Computed values

Cu (111), bare, tricarbonyl(2,3-dimethylbutadiene)ruthenium adsorbed on a full inhibitor layer of acetic acid (bound by AcOH → C2H3O2* + ½ H2; 6.7 per nm²), 1.48 nm² supercell
functional: r2SCAN+rVV10
interatomic distance of the closest molecule–inhibitor hydrogen–hydrogen pair: 2.31 Å
height of the precursor's Ru relative to the undisturbed layer's topmost non-H atom: 3.9 Å
net charge of the adsorbed molecule by Bader charge analysis: 0.00 e

Ru (0001), bare, dicarbonyl(cyclopentadienyl)(ethyl)ruthenium adsorbed on a full inhibitor layer of acetic acid (bound by AcOH → C2H3O2* + ½ H2; 7.6 per nm²), less one molecule per cell,, 1.57 nm² supercell
functional: r2SCAN+rVV10
interatomic distance of the closest molecule–inhibitor hydrogen–hydrogen pair: 2.31 Å
height of the precursor's Ru relative to the undisturbed layer's topmost non-H atom: 3.7 Å
net charge of the adsorbed molecule by Bader charge analysis: 0.00 e

clean TiN (100) facet, (benzene)(1,3-cyclohexadiene)ruthenium adsorbed on a full inhibitor layer of butanethiol (bound by BuSH → C4H9S* + ½ H2; 5.6 per nm²), less one molecule per cell,, 1.78 nm² supercell
functional: r2SCAN+rVV10
remark: the reference layer relaxed to a lower form
interatomic distance of the closest molecule–inhibitor hydrogen–hydrogen pair: 2.19 Å
height of the precursor's Ru relative to the undisturbed layer's topmost non-H atom: 2.5 Å
net charge of the adsorbed molecule by Bader charge analysis: 0.01 e

W (110), bare, bis(ethylbenzene)molybdenum adsorbed on a full inhibitor layer of butanethiol (bound by BuSH → C4H9* + S* + ½ H2; 2.7 per nm²), 1.48 nm² supercell
functional: r2SCAN+rVV10
interatomic distance of the closest molecule–inhibitor hydrogen–hydrogen pair: 1.99 Å
height of the precursor's Mo relative to the undisturbed layer's topmost non-H atom: 1.8 Å
net charge of the adsorbed molecule by Bader charge analysis: 0.15 e